{"formula": "OH-terminated α-cristobalite SiO₂(101) bearing 4.9 single Si–OH groups per square nanometer", "case": "Br atom (in BrHOSb; bonded to Sb) of the adsorbed product of the step O-SbBr2* + H2O → O-SbBr(OH)* + HBr (earlier: SbBr3 binds at O-H and loses Br as HBr), at a coverage of 0.61/nm²", "xc": "r2SCAN+rVV10", "remark": "the product may have lower forms", "d(Br–Sb) [Å]": 2.55, "perpendicular height above the outermost heavy atom of the adsorbate-free substrate [Å]": 2.1}